Calculated properties

* ThCr2Si2-type Ru2BaAs2, (101) facet, 11.9 Å thick: GGA-PBEsol (remark: doubtful: it includes the strain energy of another functional's geometry) γ_surf 1.40 J m⁻²
* LiDyS2 (lithium dysprosium sulfide) (R-3m, rhombohedral): GGA-PBE average volume per atom 20.4 Å^3/atom
* In3AlGa2P3As3 (P31m): HSE (remark: doubtful: it includes the strain energy of another functional's geometry) ΔH_mix relative to InGaPAs (P3m1) and InAlPAs (P3m1) -0.200 meV atom⁻¹
* bcc Mo, (001) facet, 9.4 Å thick: DFT-LDA (remark: doubtful: it includes the strain energy of another functional's geometry) γ_surf 3.79 J m⁻² [experimental value: Mo (bcc, Im-3m): mean surface energy = 2.2 J/m²]